DFT results

Compound, Space group, Functional, Formation energy per atom [eV/atom]
FeSnAl, I4mm, LDA, -0.05
HfSnSSe₃, Cm, r²SCAN+rVV10, -0.99
MoPt3, Pmmm, MS-B86bl, -0.30
Sc4SSe5, C2/m, PET-OMAD-S (machine-learned potential), -1.70